Simulation summary

With G0W0 from r2SCAN, before the exciton, we obtain for the magnesium zinc selenide Mg4ZnSe5 (R3m) a calculated QP gap Eg (G₀W₀, no e–h interaction) of 3.60 eV.
With G0W0 from r2SCAN, before the exciton, we obtain for the cadmium aluminum oxide CdAl12O19 (P63/mmc) a calculated QP gap Eg (G₀W₀, no e–h interaction) of 4.67 eV.
With G0W0 from r2SCAN, before the exciton, we obtain for the barium oxide BaO3 (Aea2) a calculated QP gap Eg (G₀W₀, no e–h interaction) of 5.72 eV.
Calculations on TlNbTeO6 (Ima2) with G0W0 from r2SCAN, before the exciton yield a calculated QP gap Eg (G₀W₀, no e–h interaction) of 4.59 eV.
Calculations on wolframite-type indium tantalate with G0W0 from r2SCAN, before the exciton yield a calculated QP gap Eg (G₀W₀, no e–h interaction) of 5.71 eV.
With G0W0 from r2SCAN, before the exciton, we obtain for Cs2S2O6 (P63mc) a calculated QP gap Eg (G₀W₀, no e–h interaction) of 8.69 eV.
Calculations on MgHg3S4 (I-42m) with G0W0 from r2SCAN, before the exciton yield a calculated QP gap Eg (G₀W₀, no e–h interaction) of 1.45 eV.
Calculations on wurtzite-stannite Li2CdGeS4 with G0W0 from r2SCAN, before the exciton yield a calculated QP gap Eg (G₀W₀, no e–h interaction) of 4.09 eV.
Calculations on the strontium tantalum oxide SrTa4O11 (P6322) with G0W0 from r2SCAN, before the exciton yield a calculated QP gap Eg (G₀W₀, no e–h interaction) of 5.46 eV.
With G0W0 from r2SCAN, before the exciton, we obtain for Ba2ZnWO6 (Fm-3m) a calculated QP gap Eg (G₀W₀, no e–h interaction) of 4.84 eV.
Calculations on the magnesium cadmium oxide MgCd4O5 (I-4) with G0W0 from r2SCAN, before the exciton yield a calculated QP gap Eg (G₀W₀, no e–h interaction) of 1.67 eV.
With G0W0 from r2SCAN, before the exciton, we obtain for the thallium tin oxide Tl2SnO3 (Pnma) a calculated QP gap Eg (G₀W₀, no e–h interaction) of 2.64 eV.
With G0W0 from r2SCAN, before the exciton, we obtain for β-gallium oxyhydroxide a calculated QP gap Eg (G₀W₀, no e–h interaction) of 6.02 eV.